Simulation summary

Task: estimate the PBEsol result for the (10-10) surface of WCoGe (P-62m) (10.4 Å film) (remark: doubtful: the cells may differ in a second way, such as a distortion that only some of them made, so their differences needn't come from the stated change).
Answer: net magnetic moment μ 0.07 Bohr magnetons per atom

Q: What does PBEsol give for a thin film exposing the (100) face of EuTiO₃Cl (about 9 Å thick, with Se for the outermost O)?
A: The net magnetic moment μ is 1.00 Bohr magnetons per atom.

Task: estimate the r2SCAN result for the (11-20) surface of EuPdP (P63/mmc) (6.2 Å film).
Answer: net magnetic moment μ 2.20 Bohr magnetons per atom

Task: estimate the HSE06 result for Sr₂RuCuO₆ (R3, #146) (remark: doubtful).
Answer: net magnetic moment μ 0.10 Bohr magnetons per atom

Task: estimate the r2SCAN result for the CaCoNiGe₂(100) surface (I4̄m2, #119) (5.9 Å film) (remark: doubtful).
Answer: net magnetic moment μ 0.11 Bohr magnetons per atom

Q: What does vdW-DF give for BaCa3Sr2Fe2O12 (P-4) (remark: doubtful)?
A: The net magnetic moment μ is 0.40 Bohr magnetons per atom.

Q: What does PBEsol give for the Ir₂CoZn(112̄0) surface (R3m, #160) (5.4 Å film)?
A: The net magnetic moment μ is 0.54 Bohr magnetons per atom.

Task: estimate the LDA (VWN) result for MnAu3 (P63/mmc) (remark: not the ground state).
Answer: net magnetic moment μ 1.07 Bohr magnetons per atom

Task: estimate the LDA result for the (100) surface of Rb2MnHgCl6 (Fm-3m) (7.2 Å film) (remark: not the ground state; doubtful: the run may have ended in a false, metastable or unconverged electronic or spin state).
Answer: net magnetic moment μ 0.30 Bohr magnetons per atom

Task: estimate the MS-B86bl result for the CaMnRhP₂(100) surface (I4̄m2, #119) (7.9 Å film).
Answer: net magnetic moment μ 0.51 Bohr magnetons per atom

Task: estimate the PBEsol result for the CsVMo₂O₈(101̄0) surface (P3̄m1, #164) (4.9 Å film).
Answer: net magnetic moment μ 0.17 Bohr magnetons per atom

Task: estimate the HSE06 result for a thin film exposing the (110) face of NiFe (about 10 Å thick ({110} on the underlying cubic axes), with Co for the outermost Fe).
Answer: net magnetic moment μ 1.87 Bohr magnetons per atom

Q: What does v2-sregTM give for Mn₂SnS₆ (C2/m, #12)?
A: The net magnetic moment μ is 0.67 Bohr magnetons per atom.

Q: What does r2SCAN give for the Ti₃Pd₂(110) surface (P4/mmm, #123) (8.0 Å film) (remark: doubtful: two programs disagree under PBEsol)?
A: The net magnetic moment μ is 0.29 Bohr magnetons per atom.

Q: What does PBEsol give for the (100) surface of BaSrRu2O6 (I-42m) (8.3 Å film)?
A: The net magnetic moment μ is 0.29 Bohr magnetons per atom.

Task: estimate the LDA result for the IrRhCoAl₃(110) surface (P4mm, #99) (8.3 Å film).
Answer: net magnetic moment μ 0.02 Bohr magnetons per atom

Task: estimate the optPBE-vdW result for the Pt₂PdNi₆(100) surface (P4₂/mnm, #136) (7.7 Å film).
Answer: net magnetic moment μ 0.61 Bohr magnetons per atom

Q: What does PBEsol give for a thin film exposing the (100) face of Mn₂Ga₅ (about 9 Å thick, with Al for the outermost Ga)?
A: The net magnetic moment μ is 0.67 Bohr magnetons per atom.

Q: What does PBEsol give for GdNbO₄ (I4₁/amd, #141)?
A: The net magnetic moment μ is 1.17 Bohr magnetons per atom.

Task: estimate the PBEsol result for the (110) surface of Nb2CrMn (Fm-3m) (4.3 Å film).
Answer: net magnetic moment μ 0.67 Bohr magnetons per atom

Q: What does HSE06 give for the WFePt₂(100) surface (I4/mmm, #139) (7.5 Å film)?
A: The net magnetic moment μ is 0.63 Bohr magnetons per atom.

Q: What does r²SCAN+rVV10 give for the Sc₂V₃O₈(100) surface (C2/m, #12) (5.0 Å film)?
A: The net magnetic moment μ is 0.38 Bohr magnetons per atom.

Q: What does PBEsol give for a thin film exposing the (0001) face of Co (about 15 Å thick, with Ni for the outermost Co)?
A: The net magnetic moment μ is 1.60 Bohr magnetons per atom.

Q: What does PBEsol give for the La₂NiTiO₆(010) surface (P2₁/c, #14) (11.1 Å film)?
A: The net magnetic moment μ is 0.20 Bohr magnetons per atom.

Q: What does HSE03 give for the Ca₂CuFeO₃Se(100) surface (P4/nmm, #129) (3.8 Å film)?
A: The net magnetic moment μ is 0.60 Bohr magnetons per atom.

Q: What does PBEsol+SOC give for Ir4CoAl5 (P4/mmm)?
A: The net magnetic moment μ is 0.01 Bohr magnetons per atom.

Q: What does r2SCAN give for the (101) surface of Pt2Ni3 (I4/mmm) (10.6 Å film)?
A: The net magnetic moment μ is 0.63 Bohr magnetons per atom.

Q: What does PBEsol give for the KNaGdTaO₅(100) surface (P4/nmm, #129) (11.3 Å film)?
A: The net magnetic moment μ is 0.78 Bohr magnetons per atom.

Task: estimate the r2SCAN result for the NpAsS(100) surface (P4/nmm, #129) (3.8 Å film).
Answer: net magnetic moment μ 1.31 Bohr magnetons per atom

Task: estimate the vdW-DF2 result for FePt (C2/m, #12).
Answer: net magnetic moment μ 1.60 Bohr magnetons per atom
In the lab, FePt (L1_0, P4/mmm) shows a saturation moment per atom of 1.7 μB (approximate value, magnetometry).

Task: estimate the r2SCAN result for PuCoC₂ (Amm2, #38).
Answer: net magnetic moment μ 1.20 Bohr magnetons per atom

Task: estimate the PBEsol result for the (010) surface of Mn2Fe3Al3 (Immm) (3.9 Å film) (remark: doubtful).
Answer: net magnetic moment μ 0.50 Bohr magnetons per atom